CoPd3GeSi3 (Pm), at 2 GPa | optB86b-vdW | density of states within about 0.2 eV of the Fermi level: 0.287 states/eV per atom
SnGe2O6 (C2), -2.4% biaxial strain in the (001) plane | rigid-ion Morse (force field) | volume: 17.3 Å³ per atom
NaSb (P4/mmm) | MACE-MPA-0 (machine-learned potential) | elastic constant C44: 11.70 GPa | Poisson's ratio (Hill average): 0.300 | longitudinal speed of sound in a polycrystal: 3.534 km/s | transverse speed of sound in a polycrystal: 1.889 km/s | elastic Debye temperature: 210.8 K
ordered In0.5Ga0.25Al0.25N (Cm), under uniaxial strain of +1.5% in the [100] direction | AM05 | volume: 13.2 Å³ per atom